Computed values

Si7C in P3m1 | TPSS (remark: doubtful: it includes the strain energy of another functional's geometry) | formation energy: 0.22 eV per atom
CoCdCl4 in C2/m | rev-vdW-DF2 | formation energy: -0.93 eV per atom
PdSe in P63/mmc | SevenNet-l3i5 (machine-learned potential) | formation energy: -0.25 eV per atom
ZnFe6Si in P2/m | DFT-PBE | formation energy: -0.03 eV per atom
GaAlB2N4 in P3m1 | DFT-PBEsol | formation energy: -0.84 eV per atom
ordered In0.5Ga0.5Se in I222 | DFT-PBE (remark: doubtful: it includes the strain energy of another functional's geometry) | formation energy: -0.44 eV per atom
Ru2NiGe2Si in P3m1 | DFT-PBE (remark: doubtful: it includes the strain energy of another functional's geometry) | formation energy: -0.13 eV per atom
rock-salt ZnO in Fm-3m | PBE+D3(BJ) | formation energy: -1.33 eV per atom; vs expt.: ZnO (wurtzite, P63mc): formation enthalpy -350.5 kJ/mol (298.15 K)
ordered AlTe0.5Se0.25S0.25 in P31m | PET-MAD-S 1.6+D3(BJ) (machine-learned potential) | formation energy: -0.63 eV per atom
SnBaCO in P3m1 | PW91 | formation energy: -0.68 eV per atom
W3MoSi8 in P2/m | DFT-r2SCAN | formation energy: -0.34 eV per atom
SiSeI2 in C2/m | rev-vdW-DF2 | formation energy: -0.16 eV per atom